Calculated properties

Compound & Case & Method & Remark & Result \\
\hline
IrF5(ads) on IrSi(011) (b < a < c setting) with outermost Si layer & - & rev-vdW-DF2 & some starts fell apart, so it may be short-lived & nearest-neighbour distance from adsorbate Ir to surface Ir 2.67 Å; shortest Ir-Si distance (adsorbate Ir, surface Si) 2.86 Å; shortest F-Si distance (adsorbate F, surface Si) 1.71 Å; longest iridium-fluorine bond length in the adsorbate 2.18 Å \\
Ir(C2H4) adsorbed on Ir(111) precovered with 3.9 I per nm² & 1.03 nm² cell & rev-vdW-DF2 & - & nearest-neighbour distance from adsorbate Ir to surface Ir 2.50 Å; longest iridium-carbon bond length in the adsorbate 2.14 Å; intramolecular C–H bond length of the adsorbed species 1.09 Å; d(C–C) in the adsorbate 1.43 Å \\